Q: What does transition-state theory on HSE06-D3(BJ)//r2SCAN+rVV10 give for the reaction Si2H6 → SiH2(SiH3)* + H* on p(2×2) asymmetric-dimer structure of clean Ge(100) (surface cell area 1.28 nm², p = 10 Pa) (remark: r2SCAN+rVV10 missed its lab check on sticking probabilities; a lower path may exist; the product can fall back, so it assumes a further step that takes 1 s; the product may have a lower form)?
A: The log10 of the net turnover frequency in s⁻¹ at 150 °C, neglecting competing reactions is 1.8, the log10 of the net turnover frequency in s⁻¹ at 250 °C, neglecting competing reactions is 1.4, the log10 of the net turnover frequency in s⁻¹ at 350 °C, neglecting competing reactions is 0.8 and the log10 of the net turnover frequency in s⁻¹ at 450 °C, neglecting competing reactions is -0.8.

Task: estimate the transition-state theory on optB88-vdW//r2SCAN+rVV10 result for the reaction C6H18NSi2* → CH3* + C5H15NSi2* at a full inhibitor layer of hexamethyldisilazane (bound by SiMe3(NHSiMe3) → Si2C6H18N* + ½ H2; 1.7 per nm²) on clean (100)-oriented TiN surface (slab cell with a surface area of 1.78 nm²) (remark: r2SCAN+rVV10 missed its lab check on layers' densities and losses; an unconfirmed saddle; faster ways of decomposing weren't searched; the product can fall back, so it assumes a further step that takes 1 s; the products may lie far above their lowest places; the saddle may be that of another motion; with estimated vibrations).
Answer: log10 of the net turnover frequency in s⁻¹ at 150 °C, neglecting competing reactions -11.0, log10 of the net turnover frequency in s⁻¹ at 250 °C, neglecting competing reactions -8.9, log10 of the net turnover frequency in s⁻¹ at 350 °C, neglecting competing reactions -7.5 and log10 of the net turnover frequency in s⁻¹ at 450 °C, neglecting competing reactions -6.4

Q: What does transition-state theory on optB88-vdW//r2SCAN+rVV10 give for the reaction Ru(EtCp)2 → Ru(EtCp)* + EtCp* (Ru(EtCp)2 = bis(ethylcyclopentadienyl)ruthenium) at a full inhibitor layer of octylphosphonic acid (bound by OctPO3H2 → PC8H18O3* + ½ H2; 5.4 per nm²) on bare Cu(111) (1.48 nm² cell, gas at 10 Pa) (remark: not checked against measurements; a surface atom is drawn up, over an unknown barrier; from a constrained structure, not a true saddle; the final products' energy is unknown; the inhibitors move aside, over an unknown barrier; with estimated vibrations)?
A: The log10 of the net turnover frequency in s⁻¹ at 150 °C, neglecting competing reactions is -98.5, the log10 of the net turnover frequency in s⁻¹ at 250 °C, neglecting competing reactions is -79.8 and the log10 of the net turnover frequency in s⁻¹ at 350 °C, neglecting competing reactions is -67.0.

Task: estimate the transition-state theory on rev-vdW-DF2//r2SCAN+rVV10 result for the reaction [C5H14NSi]* + Si(OH)(OtBu)3 → OH* + [C5H14NSi]Si(OtBu)3* (Si(OH)(OtBu)3 = tris(tert-butoxy)(hydroxy)silane) at a full inhibitor layer of (dimethylamino)trimethylsilane (bound by SiMe3(NMe2) → SiC5H14N* + ½ H2; 2.0 per nm²) on W(110) (clean surface) (surface cell area 1.48 nm², p = 10 Pa) (remark: not checked against measurements; from a constrained structure, not a true saddle; the final products' energy is unknown; with estimated vibrations).
Answer: log10 of the net turnover frequency in s⁻¹ at 150 °C, neglecting competing reactions -48.9, log10 of the net turnover frequency in s⁻¹ at 250 °C, neglecting competing reactions -40.4 and log10 of the net turnover frequency in s⁻¹ at 350 °C, neglecting competing reactions -34.5